Compound	Space group	System	Method	Remark	Result
NbNi4	Imma	(001) surface, 6.1 Å film	DFT-PBEsol	-	electron work function 4.88 eV
Zn5Cd3S5Se3	P1, triclinic	neutral Se vacancy (next to 4 Zn), 32-atom supercell	HSE12s	-	calculated largest gap near EF 2.049 eV; calculated E_gap (HOMO-LUMO) 2.049 eV
Y4Co4Ga	C2/m	(010) surface, 4.0 Å film	HISS	-	electron work function 3.08 eV
IrKS2 (11-20)	P-3m1, trigonal	t_film = 7.3 Å	MS-PBEl	-	electron affinity 2.69 eV
La2Au7Al3	P2/m	neutral Au vacancy (site 5 of 5), 24-atom cell	DFT-PBEsol	-	density of electronic states g(E) within roughly 0.4 eV on either side of the Fermi level 0.493 states/eV per atom
PbY3C	Pm-3m, cubic	-	DFT-r2SCAN	-	volume per atom 23.6 Å^3/atom
ordered W0.5Mo0.5 (111)	Fd-3m, cubic	t_film = 10.9 Å	PET-MAD-S 1.6 (machine-learned potential)	-	surface energy γ 3.69 J/m²
cotunnite-type calcium difluoride	-	neutral F vacancy (4-fold site), 24-atom supercell	DFT-PBEsol	-	net spin magnetic moment per cell 1 μ_B; maximum site-projected spin moment 0.050 μ_B
tristrontium diarsenide	P-3m1, trigonal	C dopant on an As site, sublattice concentration 1/12	DFT-PBEsol	-	lattice constant a 5.147 Å; length of lattice vector c 6.818 Å; average of the 8 shortest interatomic distances from the doping site 3.196 Å; volume change per atom -1.381 %
Ag3Nb	Fm-3m, cubic	-	DFT-PBEsol	-	density of electronic states g(E) within roughly 0.4 eV on either side of the Fermi level 0.511 states/eV per atom; Hill-averaged shear modulus GH 38.56 GPa; Young's modulus E in the Hill approximation 106.6 GPa; mixing energy relative to Nb and Ag in the Im-3m structure 298.5 meV/atom; Voigt-Reuss-Hill Poisson ratio ν_VRH 0.382
Ta4Mo5	I4/mmm	Zr substituting for Ta, 1 in 12	r2SCAN+SOC	-	density of electronic states g(E) within roughly 0.4 eV on either side of the Fermi level 0.681 states/eV per atom
AlZn3Cu4Ca2	P-4m2, tetragonal	-	vdW-DF-C09	-	density of electronic states g(E) within roughly 0.4 eV on either side of the Fermi level 0.435 states/eV per atom
Sr2PdGe2	C2/m	-	SevenNet-l3i5 (machine-learned potential)	-	lowest zone-center optical phonon frequency (negative if imaginary) 37.01 cm⁻¹
trigonal InNa3Cl6 (0001)	-	t_film = 12.4 Å	r2SCAN+D4	-	valence band maximum below the vacuum level 8.70 eV
MoTiZr3C5	Cm, monoclinic	neutral Ti on the Zr site (site 3 of 3), 30-atom supercell	DFT-r2SCAN	doubtful: the cells may differ in a second way, such as a distortion that only some of them made, so their differences needn't come from the stated change	density of electronic states g(E) within roughly 0.4 eV on either side of the Fermi level 0.202 states/eV per atom
CuNpPO	P4/nmm, tetragonal	neutral Cu on the P site, 32-atom supercell	DFT-r2SCAN	-	density of electronic states g(E) within roughly 0.4 eV on either side of the Fermi level 0.440 states/eV per atom; spin polarisation in the vicinity of the Fermi level 84.29 %; net spin magnetic moment per cell 26 μ_B; maximum site-projected spin moment 3.446 μ_B